First-principles data

ordered W0.5Mo1.5N (No. 44), biaxially strained by +1.5% in the (001) plane; DFT (PBEsol); electronic density of states near the Fermi level (within about 0.2 eV): 0.617 states/eV per atom; strain energy Es: 6.879 meV/atom; mean biaxial stress (tension positive): 5.605 GPa
B2 NbRu; DFT (PBEsol); electronic density of states near the Fermi level (within about 0.2 eV): 1.531 states/eV per atom; ⟨vF⟩: 3.452 10⁵ m/s
ordered Si1.5Sn0.5C (No. 156), under 2 GPa pressure; r2SCAN+rVV10 (remark: doubtful: the k-mesh, or the interpolation on it, may be too coarse); electronic density of states near the Fermi level (within about 0.2 eV): 0.274 states/eV per atom
CsCl-type TaW; DFT (PBEsol); electronic density of states near the Fermi level (within about 0.2 eV): 0.686 states/eV per atom; ⟨vF⟩: 7.104 10⁵ m/s; total-energy difference E − E_Cmmm: -33.23 meV/atom
WPt (No. 51), using the WAg cell parameters; WC; electronic density of states near the Fermi level (within about 0.2 eV): 0.632 states/eV per atom; ⟨vF⟩: 4.202 10⁵ m/s
SrAlSi (No. 187); DFT (PBEsol); electronic density of states near the Fermi level (within about 0.2 eV): 0.413 states/eV per atom; ⟨vF⟩: 5.804 10⁵ m/s
L12 Ni3Pt; DFT (PBE); electronic density of states near the Fermi level (within about 0.2 eV): 1.635 states/eV per atom; ⟨vF⟩: 2.508 10⁵ m/s; electron spin polarization in an energy window around EF: -67.39 %; GH: 90.83 GPa; polycrystalline Young's modulus (Hill): 237.3 GPa; elastic stiffness c11: 282.3 GPa
ZrVTe8 (P422); DFT (r2SCAN); electronic density of states near the Fermi level (within about 0.2 eV): 0.225 states/eV per atom; electron spin polarization in an energy window around EF: 12.71 %; maximum local spin moment: 1.407 Bohr magnetons